Calculated properties

Crystal; Case; Theory; Zero-point correction to the adsorption energy before reaction [eV]; Zero-point correction to the reaction energy (from the separated reactants to the separated products) [eV]
hydrogen-covered GaN(0001); "reaction H2O(g) + H* → OH* + H2(g) (exchange with a surface group; the molecule's H atom bonds to the surface group's H atom, and the rest of the molecule stays on the surface) at a surface Ga atom, fractional H surface coverage 0.75, slab supercell with 1.05 nm² surface area per side"; r2SCAN+rVV10; 0.11; -0.12